Simulation summary

compound	functional	remark	ΔE for moving the solute from its most stable bulk Ru site to the segregation site (negative = downhill) [eV]
oxygen diffusion along the (11-21)[1-100] symmetric tilt grain boundary in hexagonal close-packed ruthenium	r²SCAN	this method missed its lab check	-0.60